tetragonal LaCoIn5(1 0 1) slab (P4/mmm, No. 123), top layer La, then In by DFT-r2SCAN => vacuum work function 2.70 eV
trigonal Fe2Ga3(10-10) slab (P-3m1, No. 164), top layer Ga, then FeGa by DFT-r2SCAN => vacuum work function 4.46 eV
Zr5Sn3Se (P63/mcm), (0001) surface, ending in Zr3Sn3 over Zr2Se by DFT-r2SCAN => vacuum work function 3.89 eV
hexagonal NdPtSn(0001) slab (P-62m, No. 189), top layer Pt2Sn3, then Nd3Pt by DFT-r2SCAN => vacuum work function 4.73 eV
tetragonal CoPd3(0 0 1) slab (P4/mmm, No. 123), top layer Pd, then Co by DFT-r2SCAN => vacuum work function 4.74 eV
tetragonal YPd5As(1 0 0) slab (P4/mmm, No. 123), top layer YPd2, then Pd3As by DFT-r2SCAN => vacuum work function 3.72 eV
gamma′-Fe3PtN(1 1 0) slab, top layer half a plane of Fe, then FePtN by DFT-r2SCAN => vacuum work function 3.77 eV
SrIrGe3 (I4mm), (001) surface, ending in half a plane of Ge over Sr by DFT-r2SCAN => vacuum work function 3.52 eV
hexagonal YPtIn(0001) slab (P-62m, No. 189), top layer Pt2In3, then Y3Pt by DFT-r2SCAN => vacuum work function 4.10 eV
triclinic Bi6RuO12(1 0 -1) slab (P-1, No. 2), top layer Bi, then O and BiO by DFT-r2SCAN => vacuum work function 4.53 eV
monoclinic Y4Ni3Pt(1 0 1) slab (Pm, No. 6), top layer Y, then Y, Ni and Ni by DFT-r2SCAN => vacuum work function 2.62 eV
tetragonal YPdPt2(1 0 0) slab (P4/mmm, No. 123), top layer PdPt, then YPt by DFT-r2SCAN => vacuum work function 4.99 eV
monoclinic Zr3Fe(2 0 -1) slab (C2/m, No. 12), top layer Zr, then ZrFe by DFT-r2SCAN => vacuum work function 3.16 eV
monoclinic ordered IrGe0.75Si0.25(0 0 1) slab (Pm, No. 6), top layer Ge, then Ir by DFT-r2SCAN => vacuum work function 4.65 eV
tetragonal SmCoGa5(0 0 1) slab (P4/mmm, No. 123), top layer SmGa, then 2 Ga by DFT-r2SCAN => vacuum work function 3.29 eV
eta-MgZn2 (P63/mmc), (10-11) surface, ending in Mg over MgZn by DFT-r2SCAN => vacuum work function 3.80 eV